DFT results

| formula | space group | system | method | remark | result |
|---|---|---|---|---|---|
| antipolar orthorhombic (Pbca) Hf0.5Zr0.5O2 with Se on 3.12% of the anion sites | - | zero stress, one Hf16Zr16O62Se2 special quasirandom structure (SQS) | HSE06 on r²SCAN+rVV10 geometries | not checked against measurements | offset of the highest occupied level from that of the polar Pca2_1 phase, aligned at the anions 0.00 eV; conduction-band offset relative to the polar Pca21 phase (anion-aligned) -0.10 eV |
| Mo3Si(110) slab with one Pd atom substituted at the Mo site 4.1 Å below its Si-terminated surface | - | - | BEEF-vdW on rescaled rev-vdW-DF2 geometries | the same calculation in rev-vdW-DF2 missed its lab check on pure metals | ΔE_sub (Pd from Pd(s), Mo to Mo(s)) 1.35 eV |
| Ni(111) with an adatom | - | reaction Ni(tfac)* + Htfac(g) → Ni(tfac)2* + 0.5 H2(g) (tfac = trifluoroacetylacetonate) at the added Ni atom (originally bonded to 3 Ni), 1.30 nm² supercell | r²SCAN+rVV10 | not checked against measurements; crowded by its periodic images | reaction energy of the ligand uptake step -2.47 eV |
| the gas-phase protolysis Ru(NH2)2F3 + NH3 → Ru(NH2)3F2 + HF | - | - | ωB97X-D3(BJ) | - | activation entropy at 298 K and 1 bar relative to the separated reactants on the doublet surface -151.4 J/(mol K); ZPE correction to the doublet barrier height measured from the isolated reactants -2.5 kJ mol⁻¹ |
| GaF3(01-12) surface with one added formula unit of GaF3 | - | reaction Ga(HCOO)3* → Ga(HCOO)3(g) at the added Ga atom (originally bonded to 6 F), 2.01 nm² supercell | ωB97M-V//r²SCAN+rVV10 | not checked against measurements; a state is an ion pair, not a neutral adsorbed molecule; a state may be metastable | desorption energy (E_des) of the etch product 3.53 eV |
| a-InGaZnO (In:Ga:Zn = 5:1:3) | - | O atom (bonded to 3 In and 1 Zn; 3.71 Å from the defect) at interstitial H (charge -1; as H on metal; nearest metals Zn at 1.7 Å, In at 1.9 Å, In at 2.7 Å, In at 3.3 Å and Ga at 3.3 Å) | r2SCAN meta-GGA | not checked against measurements; a learned potential made the glass; usually not the lowest form at this charge; without the cell's charged background, about 0.2 eV higher per unit of positive charge; with the core hole its sign may differ | initial-state O 1s core-level binding energy shift relative to the O average in the defect-free film 0.18 eV; defect-induced initial-state shift in the O 1s binding energy of the same atom -0.01 eV |
| hydroxylated anatase TiO2(001), with 4.7 terminal OH per nm² | - | surface Ti atom (bonded to 4 O, and to O of the adsorbate; 1.5 Å below the adsorbate-free surface's top heavy atom) beside reacted butanal (turned into C4H9O2 (with OH from the slab, on Ti)), coverage 0.78 per nm² | HSE06 ΔSCF on r²SCAN+rVV10 geometries | the real surface's full reconstruction is left out; other products may be lower; less sure for a transition metal in a compound | Ti 2p3/2 relative binding energy (substrate line set to zero) -0.46 eV |
| a-InGaZnO (In:Ga:Zn = 3:1:2) | - | O atom (bonded to 3 In and 1 Zn; 2.38 Å from the defect) at an O vacancy (charge +2; the missing O was bonded to 2 In, 1 Ga and 1 Zn; nearest metals In at 1.9 Å, Ga at 2.0 Å, In at 2.6 Å, In at 2.9 Å and Zn at 3.2 Å) | r2SCAN meta-GGA | such values missed their lab check; a learned potential made the glass; includes a lasting rearrangement of the glass | C_Q (e²qQ/h) of ¹⁷O 0.95 MHz; asymmetry η_Q of the quadrupole coupling tensor 0.78 |
| a-InGaZnO (In:Ga:Zn = 1:1:4) | - | Zn atom (neighbours O at 1.95, 1.97, 2.04 and 2.05 Å; nearest metal Zn at 2.84 Å; 6.15 Å from the defect) at an O vacancy holding one H (charge 0; as H on metal; the missing O was bonded to 1 In and 2 Zn; nearest metals Zn at 1.8 Å, Zn at 1.9 Å, In at 2.5 Å, Zn at 2.8 Å and In at 3.0 Å) | HSE06 on r²SCAN geometries | a learned potential made the glass; this form is never the stable one in HSE06 | spin-up minus spin-down s-electron count in the atomic PAW sphere 0.002 electrons; p-projected spin density integrated over the atomic PAW sphere 0.002 electrons; atomic d spin population ρ_d within the PAW radius 0.001 electrons |
| amorphous HfO2 bearing 6.7 OH groups per square nanometer | - | Mo atom (bonded to 4 N, and to 2 O of the surface) of intact adsorbed Mo(NMe2)4, adsorbate coverage of 0.84 per nm² | r²SCAN ΔSCF on r²SCAN+rVV10 geometries | not checked against measurements; one small patch, and a learned potential made the glass; a lower magnetic state wasn't used; at best metastable, as a reacted form is lower; less sure for a transition metal in a compound | core-level Mo 3d5/2 binding-energy shift (relative to Mo bonded to 4 N in gaseous Mo(NMe2)4) -0.01 eV; initial-state part of the Mo 3d5/2 shift (relative to Mo bonded to 4 N in gaseous Mo(NMe2)4) 1.03 eV; final-state (screening) part of the Mo 3d5/2 shift (relative to Mo bonded to 4 N in gaseous Mo(NMe2)4) -1.04 eV |
| rutile SnO2 | No. 136 | Bi_{Sn} defect, charge 0, spin 1/2, about D2h symmetry, nucleus: Sn with 6 O at 2.05 to 2.08 Å, 3.25 Å from the atom with the most spin, mean of 2 alike | PBEsol on HSE06 geometries | the isotropic part lacks core polarization | ¹¹⁹Sn isotropic hyperfine parameter -275 MHz; ¹¹⁹Sn dipolar hyperfine coupling T (A∥ = a_iso + 2T) 0.47 MHz |
| MgO | - | B_{O} defect, charge state +3, B relaxed off-center, resembling an interstitial–vacancy pair | PBEsol (partly with r²SCAN force constants) + T-matrix | not checked against measurements; the defect's scattering is probably a little low; a charged defect's resonance can depend on the cell's size | lowest resonance frequency in phonon scattering from the phase shifts, including broad resonances 4.7 THz |
| fluorinated wurtzite ZnO(0001), with 5.6 bridging F per nm² | - | recoil ejection of ZnF from the surface, kick along the outward surface normal applied to ZnF as a unit, bridging ligands included, 3 Zn-O, 1 Zn-F and 2 F-Zn surface bonds, Zn 1.10 Å beneath the topmost atom, 1.08 nm² supercell, T = 0 K | PBEsol on r²SCAN geometries | not checked against measurements | frozen-fragment dissociation energy for loss of neutral ZnF 8.00 eV |
| orthorhombic antipolar ZrO2 (space group No. 61, Pbca) containing gallium on 9.38% and vanadium on 9.38% of its cation sites | - | zero stress, one Zr26Ga3V3O64 special quasirandom structure (SQS) | HSE06 on r²SCAN+rVV10 geometries | not checked against measurements | theoretical E_gap (counting any defect levels) 3.2 eV |
| cubic Y2O3 | No. 206 | V_{O}-Ca_{Y} complex, minimum-energy configuration at every charge state | r2SCAN meta-GGA | the supercell may bias an open shell's anisotropy; not checked against measurements | lowest eigenvalue of the elastic dipole tensor in charge state 0 (positive for lattice expansion) 1.7 eV; middle principal value of the elastic dipole tensor P_ij at q = 0 (positive = expands the crystal) 2.1 eV; P_1 in the 0 charge state (elastic dipole principal values ordered P_1 ≥ P_2 ≥ P_3, positive for dilatation of the crystal) 2.6 eV |
| dissociation equilibrium [CeCl2(H2O)6]²⁺ ⇄ H⁺ + [CeCl2(OH)(H2O)4]⁺ + H2O in aqueous medium | - | - | ωB97M-V/C-PCM//B3LYP-D4 with no outer waters and a literature proton hydration energy | the same calculation in ωB97M-V/SMD missed its lab check | negative base-10 logarithm of the acid dissociation constant at 25 °C -12.9 |